Computed values

revTPSS gives Al3InNPAs2 (Pmm2) (remark: doubtful: it includes the strain energy of another functional's geometry) an energy of mixing from In4NPAs2 and Al4NPAs2 in the Pmm2 structure of -9.172 meV/atom.